{"formula": "BaAl2O4 (barium aluminum oxide)", "sg": "P6_322", "case": "+2.4% biaxial (0001) strain at constant perpendicular cell length", "xc": "HSE06", "average electron effective mass [m_0]": 0.44}
{"formula": "Ir2Mo5VZr4", "sg": "Amm2", "case": "shear strain of +2.4% between the [100] and [001] directions", "xc": "PBEsol", "density of states within about 0.4 eV of the Fermi energy [states/eV per atom]": 0.821, "strain energy Es [meV/atom]": 2.011, "shear stress [GPa]": 1.570}
{"formula": "Ag2CdSiS2Se2", "sg": "C2", "case": "-0.8% biaxial strain in the (001) plane", "xc": "PBEsol", "average electron effective mass [m_0]": 0.12}
{"formula": "BiCsSe2", "sg": "R-3m", "xc": "HSE06", "ΔEf [eV per atom]": -0.82}
{"formula": "Cs2HKO8Te2", "sg": "C2/m", "xc": "HSE06", "computed electronic band gap [eV]": 4.83}
{"formula": "Cd2MgSe3", "sg": "P3m1", "xc": "r2SCAN", "V/N [Å³ per atom]": 28.0}
{"formula": "C2HfSi", "sg": "R3m", "case": "under uniaxial strain of +2.25% in the [0001] direction", "xc": "PBEsol", "E_onset (α = 10 μm⁻¹) [eV]": 1.637, "589 nm reflectivity [%]": 37.51, "real refractive index (589 nm)": 3.793, "optical constant k at λ = 589 nm": 1.143, "real refractive index (193 nm)": 2.197, "optical constant k at λ = 193 nm": 2.093}
{"formula": "AsCNb3", "sg": "Cmcm", "case": "with the lattice vectors of V3CAs", "xc": "r2SCAN", "⟨dNN⟩ [Å]": 2.133, "mean bond length between the Nb site and its 2 nearest neighbours [Å]": 2.074}
{"formula": "CaGeO8S2", "sg": "R-3m", "xc": "SCAN", "computed direct gap Eg,dir [eV]": 4.316}
{"formula": "Ta6VCrMn8", "sg": "I4/mmm", "xc": "HSE12", "V/N [Å³ per atom]": 13.4}
{"formula": "S4Se2TaW2", "sg": "P3m1", "xc": "HSE06+D3(BJ)", "density of states within about 0.2 eV of the Fermi energy [states/eV per atom]": 0.181}
{"formula": "Ag5ClSe2", "sg": "C2/m", "case": "+0.8% (001) biaxial strain", "xc": "MVS", "computed direct gap Eg,dir [eV]": 2.115}